DFT results

interstitial N at the (112)[1-10] symmetric tilt grain boundary in C11b MoSi2, solute coverage 4.89 atoms/nm²
functional: PBEsol + Landauer transport
remark: the same calculation in r2SCAN missed its lab check on pure metals' clean boundaries; the solute changed the boundary's structure; may not be converged; sensitive to the cell, as the crystal has few channels
Δγ$_{GB}$ (specific resistance change from the clean GB): 62.2 fΩ m²
AR: 75.9 fΩ m²
electron reflection coefficient R (mean): 91.6 %
area-normalized Landauer conductance: 0.01207 ×10¹⁵ S/m²

isolated neutral Ag–Sb atom pair, zero of energy at infinitely separated atoms, lowest electronic state obtained
functional: scalar-relativistic Hartree-Fock
remark: not checked against measurements
interaction energy at a separation of 0.8 Å: 678.3 eV
interaction energy at a separation of 0.9 Å: 428.5 eV
interaction energy at a separation of 1 Å: 278.8 eV
interaction energy at a separation of 1.1 Å: 183.4 eV
interaction energy at a separation of 1.2 Å: 118.2 eV
interaction energy at a separation of 1.3 Å: 76.32 eV

cobalt on the Al sublattice at the Σ3 (111)[1$\bar{1}$0] symmetric tilt grain boundary in RuAl with the CsCl structure, solute coverage 1.62 atoms/nm²
functional: RPBE
remark: not checked against measurements
segregation energy at the most favourable site relative to the corresponding bulk RuAl site, negative if bound: -0.21 eV

Si(100)-(2×1), with one H on each dimer atom, etch step (*Si)2(*SiH)SiH + H2O(g) → (*Si)2(*SiH)Si(OH) + H2(g) (H2O replacing H), 1.18 nm² cell
functional: transition-state theory on rev-vdW-DF2//r²SCAN+rVV10
remark: r2SCAN+rVV10 missed its lab check on barriers
log10 r (r in s⁻¹ per free site) from the gas phase at 1 Torr, 25 °C: -18.6
log10 r (r in s⁻¹ per free site) from the gas phase at 1 Torr, 250 °C: -9.4
log10 r (r in s⁻¹ per free site) from the gas phase at 1 Torr, 600 °C: -4.4
log10(k/s⁻¹) from the adsorbed state at 25 °C: -12.3
log10(k/s⁻¹) from the adsorbed state at 250 °C: -2.1

amorphous SiO$_2$ film surface with an areal OH density of 4.1/nm², MoCl5 adsorbed on a full inhibitor layer of butyl(dimethylamino)dimethylsilane (bound by SiMe2(nBu)(NMe2) + H* → SiC6H15* + C2H7N; 2.1 per nm²), less one molecule per cell,, A = 1.45 nm², P = 10 Pa
functional: transition-state theory on HSE06-D3(BJ)//r²SCAN+rVV10
remark: not checked against measurements; one patch of a glass that a learned potential made; the slab has a lower form; with estimated vibrations
base-10 logarithm of the equilibrium fractional coverage of the intact adsorbate at 400 °C, without reactions: -7.0

Sc- and Ta-codoped o-ZrO$_2$ (Pca2₁), Sc at 12.5% and Ta at 12.5% of the cation sublattice, fully relaxed, single Zr$_{24}$Sc$_4$Ta$_4$O$_{64}$ SQS
functional: r²SCAN+rVV10
volume per cation site: 33.32 Å^3
mean polar displacement of the anions from their fluorite sites: 0.286 angstrom

monoclinic ordered Hf$_{0.5}$Zr$_{0.5}$O$_2$ (space group Pc, monoclinic), O-O pair (O$_{\mathrm{i}}$–O$_{\mathrm{i}}$), ordered alloy, lowest-energy configuration for each charge state
functional: hybrid DFT (HSE06)
remark: not checked against measurements
change in charged-state formation energy at E$_F$ = VBM, q = +2, hydrostatic ΔV/V = -1.5%: 361 meV
change in charged-state formation energy at E$_F$ = VBM, q = +2, hydrostatic ΔV/V = +1.5%: -358 meV
strain-induced shift in formation energy under -2% in-plane biaxial strain on (001), q = +2, E$_F$ = E$_{VBM}$: 570 meV
strain-induced shift in formation energy under +2% in-plane biaxial strain on (001), q = +2, E$_F$ = E$_{VBM}$: -549 meV
formation energy change ΔE$_{form}$ at the VBM for defect charge +2 (uniaxial stress ∥ [100], -1% strain): 136 meV
formation energy change ΔE$_{form}$ at the VBM for defect charge +2 (uniaxial stress ∥ [100], +1% strain): -128 meV

GaH$_2$(CO) + H⁺ + 2e⁻ channel in the electron ionization of gas-phase GaH$_3$(CO)
functional: CCSD(T)//ωB97X-D3(BJ)
remark: not checked against measurements
0 K thermochemical limit for the reaction: 16.90 eV

fcc Cu(111)–B20 CoSi(001) contact, written bottom/top, 14:4 surface unit cells matched, mismatch strain up to 0.5%, each crystal twisted by 8° from the previous one (close-packed rows)
functional: PBEsol + Landauer transport
remark: the same calculation in r2SCAN missed its lab check on sharp joins of pure metals; an idealized interface; sensitive to the cell, as the crystal has few channels; its magnetic state is unsure
spin-up areal resistance: 45.8 fΩ m²
spin-down RA product: 45.7 fΩ m²

Cu$_2$O(100) slab with 5.6 bridge-bonded OH per nm² (native Cu oxide model), reaction O-H* + Ru(cymene)(chd) → O-Ru(cymene)(chd·H)* (Ru(cymene)(chd) = (1,3-cyclohexadiene)(p-cymene)ruthenium), in-plane cell area 1.43 nm²
functional: HSE06-D3(BJ)//r²SCAN+rVV10
remark: r2SCAN+rVV10 missed its lab check on barriers; a lower path may exist; crowded by its periodic images
energy barrier with respect to the adsorbed state: 1.68 eV

the reaction MoOCl4* → MoCl4* + O* on Mo(110) precovered with 8.0 Cl per nm², 1.12 nm² cell
functional: harmonic transition-state theory on rev-vdW-DF2
remark: this method missed its lab check on clean surfaces' barriers; the layer rearranges into a higher form than its reference, and a lower one may exist; any barrier to entering the layer is left out; may be too fast, as any rise to the separated fragments isn't counted
log₁₀ of the reaction probability per gas-surface collision at 300 °C, without blocking by the layer: 0.0

Si–C bond-breaking reaction of Si(OH)$_3$-CH$_2$CH$_2$SiH$_3$ (a cluster modeling SiC or SiCO) with HF$_2$⁻ in water, 3 further explicit waters, etchant at 1 mol/L, an alternative to the lowest path found, dissociative path
functional: ωB97M-V/C-PCM//B3LYP-D4
remark: this method missed its lab check; the vibrations don't confirm a saddle
Gibbs free energy of activation ΔG‡ at 25 °C for the greatest climb from the reactants or any previously reached minimum: 197.2 kJ/mol